Calculated properties

Compound & Space group & Theory & Volume per atom [Å3/atom] \\
\hline
ScNi$_2$B$_4$ & Immm, orthorhombic & DFT-r2SCAN & 9 \\
Sc$_2$RuAg$_3$ & P4/mmm, tetragonal & DFT-r2SCAN & 18 \\